Computed values

* B6N3AsP2 (10-10) surface (P31m, no. 157), 13.0 Å slab: LDA γ_surf -0.1 J/m2
* Si3GeC2 (010) surface (Cc, no. 9), 15.2 Å slab: HSE computed energy band gap 0.3 eV
* 3R-MoS2 (R3m), sheet, 3 layers: PBE+D3(BJ) hole effective mass (harmonic mean over directions) 0.750 m_e
* AlScN2 (R-3m, no. 166), neutral Sc vacancy (V_Sc), supercell size: 28 atoms: GGA-PBE (remark: doubtful: the moment doesn't fit the electron count, so bands are partly filled on this k-mesh) total spin magnetic moment of the cell 0.519 μB, maximum local spin moment 0.050 μB
* ZnGeN2 (P21/c), (010) surface, 9.6 Å film: LDA (remark: doubtful: it includes the strain energy of another functional's geometry) γ_surf 1.5 J/m2
* δ-TiN (110) surface, 7.4 Å slab: GGA-PBE workfunction 3.1 eV; vs lab value: TiN (Fm-3m): work function 4.5 eV
* TiNbCN (R3m), (11-20) surface, 4.6 Å film: vdW-DF-C09 (remark: doubtful: it includes the strain energy of another functional's geometry) γ_surf 3.6 J/m2
* CuAg2Ir7Co2 (Pm, no. 6): r²SCAN (remark: doubtful: it includes the strain energy of another functional's geometry) ΔE_mix vs. Pm Co9Ag2Cu and Pm Ir9Ag2Cu -25.07 meV atom⁻¹
* Sc6GaInN8 (Fmm2, no. 42): PET-MAD-S 1.6 (machine-learned potential) Hill-averaged shear modulus G_H 70.66 GPa, isotropic Young's modulus in the Voigt–Reuss–Hill (VRH) scheme 184.4 GPa, largest normal-mode wavenumber at the simulation cell's Brillouin-zone center 635.6 1/cm, ΔE_mix vs. Pmm2 GaSc3N4 and Pmm2 InSc3N4 -2.402 meV atom⁻¹, Poisson's ratio (Hill) 0.305, longitudinal wave velocity of the polycrystalline aggregate 7.527 km s⁻¹
* Al10MoNb (P312, no. 149), Fe incorporated on the Al sublattice (Fe_Al) (site 4 of 5), substituted fraction x = 1/30: GGA-PBE D(E) averaged from about 0.4 eV below to about 0.4 eV above E_F 0.421 states/eV per atom, spin polarization around the Fermi energy -1.39 %, total spin magnetic moment of the cell 3.357 μB, maximum local spin moment 2.533 μB
* In5P2As2Sb (Imm2): GGA-PBE length of lattice vector a 4.373 angstrom, unit-cell parameter b 21.92 angstrom, lattice constant c 6.164 angstrom, volumetric mass density 5.103 g/cc, average nearest-neighbour interatomic distance 2.638 angstrom, shortest interatomic contact 2.585 angstrom
* SrSi2 (Pnma, no. 62): GGA-PBE computed width of the largest electronic gap close to E_F 0.524 eV, computed energy gap between occupied and unoccupied states 0.524 eV; vs lab value: SrSi2 (SrSi2 type, P4332): band gap 0.04 eV (thermal gap from carrier density at 180-300 K, Hall carrier density)
* AlCr2As (P2_1, no. 4): GGA-PBEsol computed energy band gap 0.0 eV
* BiSb3Se3STe2, 2D form: GGA-PBE mixing enthalpy ΔH_mix with respect to BiSb3Se4Te2 and BiSb3S4Te2 in the same 2D structure 2.098 meV atom⁻¹
* phenacite-type Ge3N4 (0001) surface, 7.8 Å slab: rev-vdW-DF2 (remark: doubtful: it includes the strain energy of another functional's geometry) γ_surf 2.2 J/m2
* cubic NiAs2, neutral Ni vacancy (V_Ni), 24-atom simulation cell, As-rich chemical potentials: PET-MAD-S 1.6 (machine-learned potential) E_form 2.4 eV
* Sr4BaO5 (Immm, no. 71): HSEsol computed width of the largest electronic gap close to E_F 3.892 eV, computed energy gap between occupied and unoccupied states 3.892 eV
* 2H-InCuO2 (11-20) surface (P6_3/mmc, no. 194), 8.3 Å slab: GGA-PBEsol γ_surf 1.0 J/m2
* Zr2CoNaF11 (C2/m, no. 12): PBE0 computed width of the largest electronic gap close to E_F 5.804 eV, computed energy gap between occupied and unoccupied states 5.804 eV, maximum local spin moment 2.800 μB
* PbGe3Te4 (Cm), neutral Ge-on-Te antisite (site 3 of 3), 24-atom cell, from the pure elements: GGA-PBEsol E_form 1.6 eV
* GeSiO4 (Cmmm), (010) surface, 15.3 Å film: GGA-PBE VBM depth below vacuum 7.7 eV
* TiC2O6 (C222): GGA-PBE average electron effective mass 1.95 m_e
* alpha-SnO (P4/nmm, no. 129), 2D form, 3 ML: LDA conduction band minimum below the vacuum level 4.0 eV; vs lab value: SnO (P4/nmm): electron affinity 3.8 eV (printed film about 4 nm thick, UPS)
* TiSrO3 (P4mm, no. 99), Sc incorporated on the Ti sublattice (Sc_Ti), 12.5% Sc doping: LDA computed energy gap between occupied and unoccupied states 0.000 eV
* Zr3HfS8 (C222, no. 21): GFN1-xTB (tight binding) computed energy band gap 1.0 eV
* GeSi3O8 (C2): HSE06@PBE computed width of the largest electronic gap close to E_F 6.758 eV, computed energy gap between occupied and unoccupied states 6.758 eV
* H4PF (P63mc), S substituting for F, 1 in 6: LDA total spin magnetic moment of the cell 1 μB, maximum local spin moment 0.852 μB
* ZrHfBa2O6 (P4/mmm, no. 123), Cl incorporated on the O sublattice (Cl_O) (next to 2 Hf), substituted fraction x = 1/18: WC (remark: doubtful: it includes the strain energy of another functional's geometry) substitution energy E_sub 4.5 eV
* K2Se3 (Cc), neutral Se vacancy (5-fold site), 30-atom cell: r²SCAN average outward breathing displacement of the defect's nearest neighbours -0.546 angstrom, maximum atomic displacement in the host lattice 0.672 angstrom
* ScH2Cl (11-20) surface (P6/mmm, no. 191), 5.4 Å slab: GGA-PBE conduction band minimum below the vacuum level 4.1 eV
* SnVSe4 (P2/m, no. 10), 2D form, 2 ML: r2SCAN+D3(BJ) net magnetic moment μ 0.2 μB per atom
* MoWO6 (Pmn2_1, no. 31), 2D form, 1-layer-thick film: LDA (remark: doubtful) VBM depth below vacuum 8.5 eV